Simulation summary

hcp Ru (10-12)[1-210] symmetric tilt grain boundary containing Sn, solute replacing Ru at 2.9 Å from the GB plane, coverage of 1 atom per 0.69 nm² / r²SCAN (remark: this method missed its lab check) / segregation energy ΔE_seg from a bulk Ru substitutional site (negative if bound) -0.23 eV